With r²SCAN, we obtain for monoclinic Ca2 Cr1 Nb1 O6 [P2_1/c] (remark: not the ground state) a me* of 0.77 mₑ.
With GGA-PBEsol, we obtain for CsKNa2Se2 [P21/m] a me* of 0.24 mₑ.